DFT results

compound	symmetry	system	theory	result
Sc5GeTe4(1 0 0)	I4/m, #87	18.2 Å film	HSE06	vacuum work function 3.09 eV
Ba2SrMg(1 1 0)	P4mm, #99	12.0 Å film	r²SCAN	vacuum work function 2.48 eV
HfZrTiPdNi3As4	P1	neutral Ni vacancy (4-fold site), 33-atom cell	r2SCAN0	computed width of the largest electronic gap close to EF 0.258 eV; computed E_LUMO − E_HOMO 0.258 eV
selenium dioxide	Pmc21, #26	phosphorus substitutional on selenium (site 2 of 2), 1 in 8	HSE06+D3	computed width of the largest electronic gap close to EF 3.211 eV; computed E_LUMO − E_HOMO 3.211 eV; total spin magnetic moment of the cell 1 μB; maximum atom-resolved spin moment 0.287 μB
W2Ir3Zn	P4/mmm, #123	-	r²SCAN	lattice constant a 2.799 Å; c 11.08 Å
silver thiophosphate	Pmn21, #31	gold substitutional on phosphorus, 1 in 4	MACE-MPA-0 (machine-learned potential)	substitution energy E_sub 2.86 eV
Co4ZnGa3	R-3m	(10-10) surface, 5.8 Å film	HSE06	net magnetization 0.81 μB/atom
Ti2TaGe2(1 0 0)	P4/mbm, #127	13.5 Å film	r2SCAN+D3(BJ)-ATM	surface energy per unit area 2.75 J m-2